An atomically thin sheet of HfSSe was studied in LDA, where its ionization energy equals 5.9 eV.
Within LDA, Fe2CoMn in Cmcm (remark: doubtful: it includes the strain energy of another functional's geometry) is found to have an E<sub>form</sub> of -0.1 eV per atom.